First-principles data

Formula; Space group; System; Functional; Remark; Result; experiment
NbTaAsP; Imm2; V_{P} (q = 0) defect, 36-atom cell; r2SCAN+rVV10; -; density of states N(E) averaged over approximately EF ± 0.4 eV 0.280 states/eV per atom; -
niobium tungsten selenide (NbW3Se8); Pmm2; V_{Se} (q = 0) defect (site 2 of 4), 24-atom cell; PBE+D3(BJ); -; density of states N(E) averaged over approximately EF ± 0.4 eV 0.225 states/eV per atom; -
intermetallic AgCuIn4; I422; In_{Cu} (q = 0) defect, 24-atom cell; optB88-vdW; doubtful; density of states N(E) averaged over approximately EF ± 0.4 eV 0.374 states/eV per atom; -
intermetallic IrPtCu2Al8; C222; Sn_{Al} defect (next to 11 Al, 2 Cu and 2 Ir), 1 in 24; GGA-PBE; -; density of states N(E) averaged over approximately EF ± 0.4 eV 0.398 states/eV per atom; -
dinickel boride (Ni2B); I4/mcm; Ga_{B} defect, 25% Ga; WC; -; density of states N(E) averaged over approximately EF ± 0.4 eV 0.714 states/eV per atom; -
Si2GeSn; P3m1; Bi_{Sn} defect (site 2 of 2), 1 in 8; optB88-vdW; -; density of states N(E) averaged over approximately EF ± 0.4 eV 0.124 states/eV per atom; -
gold (Au); -; -; r²SCAN; -; "density of states N(E) averaged over approximately EF ± 0.4 eV 0.309 states/eV per atom; Drude ħω_p (rms average over x, y and z) 8.976 eV; direction-averaged resistivity scaling figure of merit (ρ0λ) 8.699 10⁻¹⁶ Ω m²"; plasma energy 8.6 eV (Drude fit to optical data)
indium lithium oxide (InLiO); Cmmm; V_{Li} (q = 0) defect, under -0.8% of biaxial strain in the (110) plane (on the ordered crystal's own axes), 24-atom cell; WC; -; density of states N(E) averaged over approximately EF ± 0.4 eV 0.193 states/eV per atom; -